Calculated properties

At the r²SCAN level, Fe2CoPtN in P4/mmm shows a small-sphere absorption in water over the 400–700 nm range of 13 μm²/μm³ and a small-sphere absorption in water over the 700–1350 nm range of 4.6 μm²/μm³.